DFT results

gas-phase reaction AlMe3(NHMe2) → AlMe3 + HNMe2 | PBE0-D3(BJ) (remark: this method missed its lab check) | bond-breaking enthalpy at 298 K 114.8 kJ/mol | reaction entropy at 298 K and 1 bar 173 J/(mol K)
diamond cubic Si (Fd-3m), vacancy of Si next to interstitial Cl, net spin 1 μB at charge +2 and 0 μB at charge +1 | HISS (remark: may be a broken-symmetry spin state; other motions may carry the capture; such barriers missed their lab check, and real ones can be far lower) | Marcus activation energy for electron capture by the defect in charge state +2 1.53 eV
amorphous InGaZnO4 with a low mass density of 4.75 g cm⁻³, In atom (bonded to 4 O at 1.99 to 2.14 Å), pristine structure from quench run 7 | r2SCAN (remark: such values missed their lab check, which had only other elements; a learned potential made the glass) | ¹¹⁵In NQCC (C_Q) -351 MHz | EFG asymmetry parameter η 0.61
asymmetric 46.4° grain boundary (12 -11 5)/(16 -3 -5) (Σ29) in CsCl-type RhAl | r2SCAN | area-normalized excess volume 0.41 Å | shortest Al-Al contact 2.60 Å | min. Al-Rh interatomic distance, d_min 2.36 Å | shortest Rh-Rh contact 2.67 Å
gaseous ReMe3, name: trimethylrhenium | B2GP-PLYP-D3(BJ)//ωB97X-D3(BJ) (remark: not checked against measurements; spin-contaminated) | vertical electron affinity 0.11 eV
zinc-blende-type AlN alloyed with Ga at a cation fraction of 8.33%, fully relaxed Al44Ga4N48 supercell, one special quasi-random structure | r2SCAN+rVV10 | average QTAIM atomic charge of Al 2.49 e | average QTAIM atomic charge of Ga 1.63 e | average QTAIM atomic charge of N -2.42 e
unpassivated germanium (100) in the p(2×2) tilted-dimer structure, O atom (bonded to 2 Ge of the surface) of reacted O2 (split into 2 × O (on Ge)), adsorption density 0.78 nm⁻² | PBEsol ΔSCF on r2SCAN+rVV10 geometries (remark: other products may be lower) | BE(O 1s) relative to E_vac of the surface prior to adsorption (single-line experimental calibration) 534.66 eV
Zr(CH2)(CH3)(ads) → Zr(CH3)(ads) + CH2(ads) on ZrSi2(021) (Si termination, axis order c < a < b) | harmonic transition-state theory on rev-vdW-DF2 (remark: this method missed its lab check on barriers; the barrier may be too low, as DFT didn't follow the whole path) | log10 of the forward rate coefficient in s⁻¹ at 200 °C 0.3 | log10 of the forward rate coefficient in s⁻¹ at 300 °C 2.5 | log10 of the forward rate coefficient in s⁻¹ at 400 °C 4.0 | common logarithm of the rate constant of the back reaction in s⁻¹ per site, at 300 °C and unit coverages 5.1